Q: What does DFT (r2SCAN) give for Ca$_{5}$P$_{4}$ [Cmce]?
A: The electrons per atom (filled shells, P 3p) is 4.7 and the band centre from the valence band top (filled shells, P 3p) is -2.00 eV.

Q: What does r²SCAN+rVV10 give for C14H12N2O3 [P-1]?
A: The electrons per atom (filled shells, C 2p) is 2.7, the band centre from the valence band top (filled shells, C 2p) is -4.85 eV, the electrons per atom (filled shells, H 1s) is 0.7, the band centre from the valence band top (filled shells, H 1s) is -5.66 eV, the electrons per atom (filled shells, O 2p) is 4.5 and the band centre from the valence band top (filled shells, O 2p) is -3.48 eV.

Q: What does DFT (r2SCAN) give for Ba$_{3}$ZrRu$_{2}$O$_{9}$ [P6$_{3}$/mmc]?
A: The magnetisation is 0.11 T and the spin polarisation at Fermi level is -93 %.

Q: What does DFT (r2SCAN) give for ZrAgZn [P6$_{3}$/mmc]?
A: The electrons per atom (filled shells, Zr 4d) is 3.5, the band centre from the Fermi level (filled shells, Zr 4d) is -1.95 eV, the electrons per atom (filled shells, Ag 4d) is 9.7, the band centre from the Fermi level (filled shells, Ag 4d) is -5.52 eV, the electrons per atom (filled shells, Zn 3d) is 9.9 and the band centre from the Fermi level (filled shells, Zn 3d) is -7.56 eV.

Task: estimate the DFT (r2SCAN) result for BaNiZn$_{3}$ [Pm$\bar{3}$m].
Answer: absorption of a small sphere in water (400 to 700 nm) 14 μm²/μm³ and absorption of a small sphere in water (700 to 1350 nm) 7.3 μm²/μm³

Task: estimate the DFT (r2SCAN) result for Rb$_{2}$Na$_{2}$CeO$_{4}$ [C2/m].
Answer: volume 19 Å³ per atom

Q: What does DFT (r2SCAN) give for Ca$_{2}$Zn$_{5}$Al [Cmcm]?
A: The interband ε2 (0.5 eV) is 102, the interband ε2 (0.75 eV) is 69, the interband ε2 (1 eV) is 48, the interband ε2 (1.25 eV) is 30, the interband ε2 (1.5 eV) is 20 and the interband ε2 (2 eV) is 13.

Q: What does DFT (r2SCAN) give for SrPtAl [P2$_{1}$3]?
A: The permittivity at 633 nm (ε1) is 0.77 and the permittivity at 633 nm (ε2) is 12.

Q: What does r²SCAN+rVV10 give for C$_{14}$H$_{10}$Br$_{2}$HgN$_{4}$S$_{2}$ [C2/c]?
A: The mean Bader basin volume (Hg) is 23.9 Å³, the mean Bader basin volume (C) is 10.6 Å³, the mean Bader basin volume (N) is 14.5 Å³, the mean Bader basin volume (H) is 6.3 Å³, the mean Bader basin volume (S) is 25.2 Å³ and the mean Bader basin volume (Br) is 41.2 Å³.

Q: What does DFT (r2SCAN) give for Ca$_{2}$Au$_{2}$Al [C2/c]?
A: The formation energy is -0.7 eV per atom.

Q: What does DFT (r2SCAN) give for Ag$_{8}$GaAl$_{4}$ [Amm2]?
A: The states at the Fermi level is 0.26 per eV per atom.

Q: What does DFT (r2SCAN) give for WC-type RuB?
A: The interband ε2 (3 eV) is 12 and the interband ε2 (5 eV) is 11.

Task: estimate the DFT (r2SCAN) result for CuBSeS [Cc].
Answer: shear modulus 60.6 GPa, Young's modulus 154 GPa, Poisson ratio 0.27, density 4.99 g/cm³, hydrostatic bulk modulus 109 GPa and universal anisotropy index 0.57

Task: estimate the r²SCAN+rVV10 result for Cs2Ce2ScS6 [C2/m].
Answer: states at the Fermi level per eV per atom of its element (Ce 5d) 0.008, states at the Fermi level per eV per atom of its element (Ce 4f) 5.11, states at the Fermi level per eV per atom of its element (Sc 3d) 0.009 and states at the Fermi level per eV per atom of its element (S 3p) 0.005

Task: estimate the r²SCAN+U result for Ba$_{2}$Fe$_{2}$As$_{4}$O$_{11}$ [I4/mcm].
Answer: electrons per atom (filled shells, As 4p) 1.8, band centre from the valence band top (filled shells, As 4p) -3.73 eV, electrons per atom (filled shells, O 2p) 5.1 and band centre from the valence band top (filled shells, O 2p) -2.85 eV

Q: What does DFT (r2SCAN) give for Ta$_{3}$Fe$_{3}$N [Fd$\bar{3}$m] (remark: metallic, and in good metals electrons carry most of the heat)?
A: The bulk over shear modulus is 1.89, the longitudinal sound speed is 5.64 km/s, the transverse sound speed is 3.14 km/s, the mean sound speed is 3.50 km/s, the Debye temperature is 441 K and the minimum lattice thermal conductivity is 1.2 W/(m K).